formula & case & method & result \\
\hline
gas-phase NbF$_5$ + SiH$_2$Cl$_2$ ligand-exchange product complex before dissociation into NbClF$_4$ and SiH$_2$ClF & singlet state & ωB97X-D3(BJ) & Si-F distance (bond that the reaction forms) 1.65 Å; Si-F Mayer bond order (bond that the reaction forms) 0.86 \\
TS of the ligand exchange AlF$_3$(g) + SiH$_2$Cl$_2$(g) → AlClF$_2$(g) + SiH$_2$ClF(g) & on the singlet surface & ωB97X-D3(BJ) & Si-F distance (forming bond) 1.85 Å; Si-F Mayer bond order (forming bond) 0.56 \\
gaseous SiF3I & - & PBE0-D3(BJ) & Si-F distance 1.57 Å; Si-I distance 2.38 Å \\
the second transition state in the aqueous cleavage of the Si-F bond of Si(OSiH3)(OH)2-F (a cluster model of fluorinated SiO2) by water & 3 further explicit waters, in pure water, associative path; at this point: H transfer & B3LYP-D4/C-PCM & Si-F distance (bond to the leaving group) 1.719 Å; magnitude of the imaginary frequency 385 cm-1 \\
reactant complex (RC) for the ligand-exchange reaction ZrF$_4$ + SiH$_3$N(CH$_3$)$_2$ → Zr(N(CH$_3$)$_2$)F$_3$ + SiH$_3$F in the gas phase & singlet state & ωB97X-D3(BJ) & Si-F distance (bond that the reaction forms) 2.97 Å; Si-F Mayer bond order (bond that the reaction forms) 0.02 \\
the gas-phase ligand exchange SiF4 + BH3 → SiHF3 + BH2F & - & ωB97X-D3(BJ) & Si-F distance (reacting bond in the first reactant) 1.57 Å; Si-F Mayer bond order (reacting bond in the first reactant) 1.20; Hirshfeld charge on the Si in the first reactant 0.69 e; B-H distance (reacting bond in the second reactant) 1.20 Å; B-H Mayer bond order (reacting bond in the second reactant) 0.98; Hirshfeld charge on the B in the second reactant 0.18 e \\
gaseous SiFClI2⁻ & doublet, anion of: chlorofluorodiiodosilane & ωB97X-D3(BJ) & Si-F distance 1.620 Å; Si-Cl distance 2.107 Å; Si-I distance (center to ligand) 2.649 Å; Cl-Si-F angle 102 degrees; Cl-Si-I angle 101 degrees; F-Si-I angle 97 degrees \\
gaseous SiF(NMe2)3 & - & PBE0-D3(BJ) & Si-F distance (centre to ligand) 1.608 Å; Si-N distance (centre to ligand) 1.701 Å; intrinsic atomic orbital charge on the central Si 1.64 e; Bader charge on the central Si 3.20 e \\
the product complex of the gas-phase ligand exchange HfF4 + SiH2Cl2 → HfHF3 + SiHCl2F & singlet & ωB97X-D3(BJ) & Si-F distance (bond that the reaction forms) 1.63 Å; Si-F Mayer bond order (bond that the reaction forms) 0.94 \\
the transition state of the gas-phase ligand exchange IrF6 + SiH2Cl2 → IrClF5 + SiH2ClF & quartet path, step 2 of 2 & ωB97X-D3(BJ) & Si-F distance (bond that the reaction forms) 1.63 Å; Si-F Mayer bond order (bond that the reaction forms) 0.91 \\
TS of the ligand exchange NbF$_5$(g) + SiH$_2$I$_2$(g) → NbF$_4$I(g) + SiH$_2$FI(g) & on the singlet surface & ωB97X-D3(BJ) & Si-F distance (forming bond) 1.81 Å; Si-F Mayer bond order (forming bond) 0.58 \\
post-reaction complex for the gas-phase ligand metathesis InF3 + SiH2Cl2 → InClF2 + SiH2ClF & S = 0 & ωB97X-D3(BJ) & Si-F distance (bond that the reaction forms) 1.62 Å; Si-F Mayer bond order (bond that the reaction forms) 1.06 \\